Calculated properties

Zr4RuAlC2 (space group P-6m2, No. 187), 8 GPa
functional: PBEsol
density of states within about 0.2 eV of the Fermi level: 0.584 states/eV per atom

Sr2ScRuO6 (space group P4/mmm, No. 123)
functional: r2SCAN
density of states within about 0.2 eV of the Fermi level: 0.671 states/eV per atom

ZnNbF6 (space group Fm-3m), -1.5% biaxial strain in the (001) plane, other dimensions held
functional: TM
remark: doubtful: the average over energy may be far from the value at the Fermi level itself, and can even change the other way
density of states within about 0.2 eV of the Fermi level: 1.813 states/eV per atom

ZrTiVSe6 (space group Cm, No. 8)
functional: HSE06+D3(BJ)
density of states within about 0.2 eV of the Fermi level: 0.181 states/eV per atom
spin polarisation near the Fermi level: 16.32 %
largest spin moment on one atom: 1.693 μB

AuCuIn2Bi4 (space group P3m1, No. 156)
functional: MS-B86bl
density of states within about 0.2 eV of the Fermi level: 0.481 states/eV per atom

FePt6Hg (space group P4/mmm, No. 123), lattice fixed to that of FePt6Zn
functional: rMS-RPBEl
density of states within about 0.2 eV of the Fermi level: 0.709 states/eV per atom
spin polarisation near the Fermi level: 3.01 %
largest spin moment on one atom: 3.339 μB

Mg2Ni2Si3 (space group C2/m, No. 12)
functional: LDA
density of states within about 0.2 eV of the Fermi level: 0.295 states/eV per atom

TaPt2Se3Te3 (space group Cm), at 8 GPa
functional: TM
density of states within about 0.2 eV of the Fermi level: 0.484 states/eV per atom

Sc2AuS (space group Cmcm, No. 63)
functional: SCAN+rVV10
density of states within about 0.2 eV of the Fermi level: 0.470 states/eV per atom

Mn5Pd (space group P-62m, No. 189)
functional: AM05+SOC
density of states within about 0.2 eV of the Fermi level: 1.379 states/eV per atom

Sc8Si (space group I4/mmm, No. 139), lattice fixed to that of Hf8Si
functional: r2SCAN+SOC
density of states within about 0.2 eV of the Fermi level: 1.588 states/eV per atom

MgLa3O (space group Pm-3m, No. 221)
functional: WC
density of states within about 0.2 eV of the Fermi level: 0.781 states/eV per atom